First-principles data

| formula | system | theory | remark | result |
|---|---|---|---|---|
| amorphous InGaZnO_x (In/Ga/Zn molar ratio 1/4/1) | Ga atom (bonded to 5 O; 3.72 Å from the defect) at an O vacancy (charge +2; the missing O was bonded to 1 In and 2 Ga; nearest metals In at 2.2 Å, Ga at 2.7 Å, Ga at 2.8 Å, In at 3.3 Å and Ga at 3.5 Å) | HSE06 on r²SCAN geometries | such values missed their lab check; a learned potential made the glass | C_Q (e²qQ/h) of ⁷¹Ga -14.4 MHz |
| reduced-density amorphous InGaZnO4 (ρ = 5.24 g cm⁻³) | Ga atom (bonded to 4 O; 3.45 Å from the defect) at interstitial H (charge -1; as H on metal; nearest metals In at 1.7 Å, Ga at 2.7 Å, Zn at 3.0 Å, Zn at 3.3 Å and Ga at 3.5 Å) | r2SCAN | such values missed their lab check; a learned potential made the glass; usually not the lowest form at this charge | C_Q (e²qQ/h) of ⁷¹Ga 16.7 MHz; η (EFG) 0.86 |